First-principles data

hybrid DFT (HSE06) predicts that the (001) face of monoclinic K2NiZr2F12·6H2O [P21/c] (outermost layer H, subsurface 2 F, from the bulk band edges) has an ionisation energy of 8.5 eV.
r²SCAN with HSE06 band edges predicts that F on O's site in Sc2WO6 [P42/mnm] (site 4f at 0.29 0.29 0) (remark: further charges may be stable) has a zero-phonon line (ZPL) for hole capture at q = 0 of 3.18 eV, a relaxation energy for hole capture in charge state 0 of 0.86 eV, an average phonon energy ⟨ħω⟩ for hole trapping at a defect of charge 0 of 90 meV, a lower bound on the HR factor for hole capture at charge 0 of 9.6, a classical barrier height Eb for nonradiative h⁺ capture at q = 0 of 1.57 eV and a PL band maximum ħω_max for radiative capture of a VBM hole in charge state 0 of 2.32 eV.